Simulation summary

Formula, Case, Method, Remark, Result
H2 adsorbed on Al/Ni-terminated NiAl(110) precovered with 7.5 Cl per nm², 0.94 nm² cell, rev-vdW-DF2, this method missed its lab check on clean surfaces, energy of adsorption (negative = exothermic) -0.20 eV
HfCl4 on an initially clean (10-10) surface of GaN, "molecular adsorption, coverage 1.01 nm⁻²", RPA+rSE@PBEsol//r²SCAN+rVV10, not checked against measurements, "adsorption energy, defined as E(adsorbate/surface) − E(surface) − E(free adsorbate) -3.91 eV"